r²SCAN+D3(BJ) run on monoclinic MoSeTe (space group C2/m) finished: shortest distance from Mo to another atom = 2.495 Å